Simulation summary

NbN (space group P-6m2), C trapped at a vacancy of N, C next to 6 Nb and 2 N
functional: r²SCAN
ħω_min of the three C normal modes (frozen host): 73 meV
C vibrational energy ħω (middle of three modes, frozen host lattice): 73 meV
highest vibrational mode energy ħω of C (host atoms fixed): 80 meV

Ru2Al3 (space group I4/mmm), C trapped at a vacancy of Ru, C next to 4 Ru and 1 Al, one Al atom moved from its own site to a site of Ru
functional: r²SCAN
ħω_min of the three C normal modes (frozen host): 64 meV
C vibrational energy ħω (middle of three modes, frozen host lattice): 66 meV
highest vibrational mode energy ħω of C (host atoms fixed): 66 meV